Simulation summary

We ran DD-RSH-CAM on a substitutional palladium impurity at the tantalum site in B-Ta2O5 (remark: less sure for a partly filled d or f shell; a charge may not be stable) and found that its double acceptor level (−1/−2) above E_v is 2.79 eV, its double acceptor level (−1/−2) below E_c is 2.85 eV, its triple acceptor level (−2/−3) above E_v is 3.02 eV and its triple acceptor level (−2/−3) below E_c is 2.62 eV.